Calculated properties

hexagonal Al5W (P6322, #182), As on the Al site (site 2 of 3), substitution level 1/40 by r²SCAN -> unit-cell edge length a 4.878 Å, unit cell dimension c 8.813 Å, mean distance between the dopant and its 12 nearest neighbours 2.797 Å, relative variation of the volume per atom 0.157 %
orthorhombic O3PtSr (Cmcm, #63), neutral Pt vacancy, 30-atom simulation cell, with respect to the elemental phases by PBEsol (remark: doubtful) -> defect formation enthalpy ΔHf 3.77 eV
monoclinic In2La2O8RbTl3 (C2/m, #12) by HSE06 (remark: doubtful: the cell and its end members may not have kept one structure) -> ΔE_mix vs. P2/m Rb2LaInO4 and P2/m Tl2LaInO4 1.430 meV/atom
(110)-oriented monoclinic CoNb4Ru5 surface (C2/m, #12), 11.9 Å thick film by HSE06 -> electron work function 4.09 eV